First-principles data

With DFT-r2SCAN, we obtain for a Ga atom (neighbours O at 1.85, 1.86, 1.89 and 1.93 Å; nearest metal Ga at 2.87 Å; 2.38 Å from the defect) at interstitial H (charge +1; as a hydroxyl; nearest metals Ga at 2.4 Å, Ga at 2.6 Å, In at 2.6 Å, Zn at 2.8 Å and In at 3.3 Å) in amorphous indium gallium zinc oxide with an atomic ratio of In:Ga:Zn = 1:4:1 (remark: not checked against measurements; a learned potential made the glass; includes a lasting rearrangement of the glass; without the cell's charged background, about 0.2 eV higher per unit of positive charge; with the core hole its sign may differ) an initial-state Ga 1s binding-energy shift (relative to its element's mean in the defect-free film) of 0.38 eV and an initial-state Ga 1s binding-energy shift (relative to the same atom without the defect) of 0.47 eV. Calculations on a Ga atom (neighbours O at 1.84, 1.84 and 1.87 Å; H at 1.55 Å; nearest metal Ga at 2.78 Å; 1.55 Å from the defect) at an O vacancy holding two H (charge 0; as two H on metals; the missing O was bonded to 3 Ga; nearest metals Ga at 1.7 Å, Ga at 1.9 Å, Ga at 2.3 Å, Ga at 3.3 Å and Ga at 3.4 Å) in amorphous Ga-Zn-O with Ga:Zn = 5:1 with DFT-r2SCAN (remark: not checked against measurements; a learned potential made the glass; with the core hole its sign may differ) yield an initial-state Ga 1s binding-energy shift (relative to its element's mean in the defect-free film) of 0.05 eV and an initial-state Ga 1s binding-energy shift (relative to the same atom without the defect) of -0.03 eV. Calculations on a Ga atom (bonded to 4 O; to 5 O without the defect; 3.70 Å from the defect) at interstitial H (charge -1; as a hydroxyl; nearest metals Ga at 2.3 Å, Zn at 2.5 Å, Zn at 2.8 Å, Ga at 2.9 Å and In at 2.9 Å) in amorphous In-Ga-Zn oxide (In:Ga:Zn = 2:3:1) with DFT-r2SCAN (remark: not checked against measurements; a learned potential made the glass; it may ionize in a larger cell; metals trap two of the electrons, and in HSE06 such forms are almost never as stable as charge +1; without the cell's charged background, about 0.2 eV higher per unit of positive charge; with the core hole its sign may differ) yield an initial-state Ga 1s binding-energy shift (relative to its element's mean in the defect-free film) of -0.36 eV and an initial-state Ga 1s binding-energy shift (relative to the same atom without the defect) of -0.21 eV. Calculations on a Ga atom (bonded to 4 O; 3.19 Å from the defect) at interstitial H (charge +1; as a hydroxyl; nearest metals Zn at 2.4 Å, Zn at 2.4 Å, Zn at 2.4 Å, Ga at 2.6 Å and Zn at 2.8 Å) in amorphous Ga-Zn oxide (Ga:Zn = 1:2) with DFT-r2SCAN (remark: not checked against measurements; a learned potential made the glass; includes a lasting rearrangement of the glass; without the cell's charged background, about 0.2 eV higher per unit of positive charge; with the core hole its sign may differ) yield an initial-state Ga 1s binding-energy shift (relative to its element's mean in the defect-free film) of -0.33 eV and an initial-state Ga 1s binding-energy shift (relative to the same atom without the defect) of -0.06 eV. Calculations on a Ga atom (bonded to 4 O; to 5 O without the defect; 2.38 Å from the defect) at interstitial H (charge +1; as a hydroxyl; nearest metals Ga at 2.3 Å, Ga at 2.4 Å, In at 2.8 Å, Ga at 2.9 Å and In at 3.0 Å) in amorphous indium gallium zinc oxide with an atomic ratio of In:Ga:Zn = 1:2:1 with DFT-r2SCAN (remark: not checked against measurements; a learned potential made the glass; includes a lasting rearrangement of the glass; without the cell's charged background, about 0.2 eV higher per unit of positive charge; with the core hole its sign may differ) yield an initial-state Ga 1s binding-energy shift (relative to its element's mean in the defect-free film) of 0.26 eV and an initial-state Ga 1s binding-energy shift (relative to the same atom without the defect) of 0.31 eV. With DFT-r2SCAN, we obtain for a Ga atom (with a share of the trapped electrons; neighbours O at 1.94, 1.95 and 1.97 Å; nearest metal Zn at 2.44 Å; 1.47 Å from the defect) at an O vacancy with one H 3.4 Å away (charge -1; as H on metal; the missing O was bonded to 3 In and 1 Ga; the metals nearest to the vacant site are Ga at 1.5 Å, Zn at 1.9 Å, Ga at 2.2 Å, Zn at 3.2 Å and Ga at 3.3 Å) in amorphous InGaZnO4 (remark: not checked against measurements; a learned potential made the glass; metals trap two of the electrons, and in HSE06 such forms are almost never as stable as charge +1; without the cell's charged background, about 0.2 eV higher per unit of positive charge; with the core hole its sign may differ) an initial-state Ga 1s binding-energy shift (relative to its element's mean in the defect-free film) of 0.24 eV and an initial-state Ga 1s binding-energy shift (relative to the same atom without the defect) of -0.08 eV. Calculations on a Ga atom (bonded to 5 O; 4.00 Å from the defect) at an O vacancy (charge +2; the missing O was bonded to 3 Ga; nearest metals Ga at 1.9 Å, Ga at 2.2 Å, Ga at 2.9 Å, Ga at 3.0 Å and Ga at 3.2 Å) in amorphous Ga2O3 with DFT-r2SCAN (remark: not checked against measurements; a learned potential made the glass; includes a lasting rearrangement of the glass; without the cell's charged background, about 0.2 eV higher per unit of positive charge; with the core hole its sign may differ) yield an initial-state Ga 1s binding-energy shift (relative to its element's mean in the defect-free film) of 0.18 eV and an initial-state Ga 1s binding-energy shift (relative to the same atom without the defect) of 0.01 eV. Calculations on a Ga atom (with a share of the trapped electrons; neighbours O at 1.95, 1.97 and 2.00 Å; H at 1.77 Å; nearest metal Ga at 2.52 Å; 1.34 Å from the defect) at an O vacancy holding one H (charge -1; as H on metal; the missing O was bonded to 1 In and 2 Ga; nearest metals Ga at 1.3 Å, Ga at 2.0 Å, In at 2.2 Å, Ga at 3.5 Å and Ga at 3.6 Å) in amorphous In-Ga-O with In:Ga = 1:5 with DFT-r2SCAN (remark: not checked against measurements; a learned potential made the glass; metals trap two of the electrons, and in HSE06 such forms are almost never as stable as charge +1; without the cell's charged background, about 0.2 eV higher per unit of positive charge; with the core hole its sign may differ) yield an initial-state Ga 1s binding-energy shift (relative to its element's mean in the defect-free film) of -0.22 eV and an initial-state Ga 1s binding-energy shift (relative to the same atom without the defect) of -0.08 eV. With DFT-r2SCAN, we obtain for a Ga atom (bonded to 4 O; 3.15 Å from the defect) at interstitial H (charge -1; as H on metal; nearest metals Ga at 1.8 Å, In at 2.0 Å, In at 2.7 Å, Ga at 3.2 Å and In at 3.4 Å) in amorphous In-Ga oxide (In:Ga = 1:2) (remark: not checked against measurements; a learned potential made the glass; usually not the lowest form at this charge; without the cell's charged background, about 0.2 eV higher per unit of positive charge; with the core hole its sign may differ) an initial-state Ga 1s binding-energy shift (relative to its element's mean in the defect-free film) of 0.24 eV and an initial-state Ga 1s binding-energy shift (relative to the same atom without the defect) of -0.02 eV. Calculations on a Ga atom (bonded to 4 O; 3.00 Å from the defect) at an O vacancy holding one H (charge -1; as H on metal; the missing O was bonded to 2 Ga and 2 Zn; nearest metals Ga at 1.8 Å, Zn at 2.1 Å, Zn at 2.1 Å, Ga at 2.4 Å and Ga at 3.3 Å) in amorphous Ga-Zn-O with Ga:Zn = 2:1 with DFT-r2SCAN (remark: not checked against measurements; a learned potential made the glass; metals trap two of the electrons; includes a lasting rearrangement of the glass; without the cell's charged background, about 0.2 eV higher per unit of positive charge; with the core hole its sign may differ) yield an initial-state Ga 1s binding-energy shift (relative to its element's mean in the defect-free film) of 0.07 eV and an initial-state Ga 1s binding-energy shift (relative to the same atom without the defect) of -0.18 eV. With DFT-r2SCAN, we obtain for a Ga atom (bonded to 4 O and 1 H; to 5 O without the defect; 1.77 Å from the defect) at an O vacancy holding two H (charge +2; as one H on metal and a hydroxyl; the missing O was bonded to 1 In and 2 Ga; nearest metals Ga at 1.8 Å, Ga at 2.0 Å, In at 2.6 Å, In at 3.3 Å and In at 3.3 Å) in amorphous In-Ga oxide (In:Ga = 2:1) (remark: not checked against measurements; a learned potential made the glass; includes a lasting rearrangement of the glass; without the cell's charged background, about 0.2 eV higher per unit of positive charge; with the core hole its sign may differ) an initial-state Ga 1s binding-energy shift (relative to its element's mean in the defect-free film) of 0.55 eV and an initial-state Ga 1s binding-energy shift (relative to the same atom without the defect) of 0.43 eV. Calculations on a Ga atom (bonded to 4 O; 3.46 Å from the defect) at an O vacancy (charge +2; the missing O was bonded to 3 In and 1 Zn; nearest metals In at 2.2 Å, In at 2.4 Å, In at 2.4 Å, Zn at 2.9 Å and Ga at 3.5 Å) in amorphous indium gallium zinc oxide with an atomic ratio of In:Ga:Zn = 2:1:1 with DFT-r2SCAN (remark: not checked against measurements; a learned potential made the glass; includes a lasting rearrangement of the glass; without the cell's charged background, about 0.2 eV higher per unit of positive charge; with the core hole its sign may differ) yield an initial-state Ga 1s binding-energy shift (relative to its element's mean in the defect-free film) of -0.55 eV and an initial-state Ga 1s binding-energy shift (relative to the same atom without the defect) of -0.07 eV. Calculations on a Ga atom (bonded to 4 O; 4.00 Å from the defect) at an O vacancy with one H 3.9 Å away (charge -1; as H on metal; the missing O was bonded to 3 Ga; the metals nearest to the vacant site are Ga at 1.3 Å, Ga at 1.5 Å, Zn at 1.8 Å, Zn at 3.2 Å and Zn at 3.3 Å) in amorphous Ga-Zn-O with Ga:Zn = 1:1 with DFT-r2SCAN (remark: not checked against measurements; a learned potential made the glass; metals trap two of the electrons; without the cell's charged background, about 0.2 eV higher per unit of positive charge; with the core hole its sign may differ) yield an initial-state Ga 1s binding-energy shift (relative to its element's mean in the defect-free film) of -0.17 eV and an initial-state Ga 1s binding-energy shift (relative to the same atom without the defect) of 0.04 eV.